Simulation summary

## ThCr2Si2-type Co2LaP2, neutral P vacancy (V(P)), 25 atoms/cell
PBEsol results
density of states within about 0.4 eV of the Fermi energy: 0.797 states/eV per atom
cell spin magnetic moment: 0.002 μ_B
largest single-site spin moment (m_max): 0.001 μ_B

## beta-yttrium pyrosilicate, (110) face, slab thickness = 16.1 Å
PBEsol results
computed direct gap E_g,dir: 4.289 eV

## CdBiO2Cl (P21/m), sheet, 1 layer
PBE+D3(BJ) results
ionisation energy: 6.90 eV

## 4H-tin disulfide (P63mc), atomically thin sheet, thickness of 2 layers
PBEsol+D3(BJ) results
ionisation energy: 6.78 eV
expt.: SnS2 (P-3m1): ionisation energy = 6.44 eV (single crystal, 300 K, slight surface contamination, possible band bending, XPS)